TaPd$_6$Sn in P4/mmm, tetragonal by MACE-MPA-0 (machine-learned potential) -> formation energy from the elements -0.49 eV per atom
Mg$_2$IrPtCu$_4$ in I4/mmm, tetragonal by SevenNet-l3i5 (machine-learned potential) -> elastic stiffness constant C$_{44}$ 80.94 GPa, ν$_H$ 0.317, longitudinal acoustic velocity (polycrystalline average) 4.558 km/s, polycrystalline shear wave velocity 2.360 km/s, θ$_D$ from elastic constants 325.9 K
MgGa$_5$O$_8$ in F$\bar{4}$3m, cubic by BLYP -> DOS near E$_F$ (about ±0.4 eV) 0.087 states/eV per atom
HfCo$_2$Au in P4/mmm, tetragonal by BLYP -> DOS near E$_F$ (about ±0.2 eV) 0.655 states/eV per atom, avg. Fermi velocity v$_F$ 2.243 10⁵ m/s, spin polarization near the Fermi level -88.79 %, max. atomic spin moment m$_s$ 0.553 μB
SrRhGe$_3$ in I4mm, tetragonal, at a pressure of 5 GPa by HSE12 -> volume per atom 18.9 Å^3/atom
V6ZnSb in Pm-3 by PET-OMat-S (machine-learned potential) -> longitudinal acoustic velocity (polycrystalline average) 4.875 km/s, polycrystalline shear wave velocity 1.488 km/s, θ$_D$ from elastic constants 207.5 K
Mg$_2$STe in P3m1, trigonal by PET-OMat-S (machine-learned potential) (remark: without LO-TO splitting) -> ω$_{max}$(Γ) 360 cm-1
Zr3ScCd4 in I4mm by r2SCAN -> calculated density 7.254 g/cm3, mean nearest-neighbour (NN) spacing 3.064 Å, lattice parameter a 4.563 Å, lattice parameter c 16.90 Å, mean Cd-site bond distance (CN = 14) 3.281 Å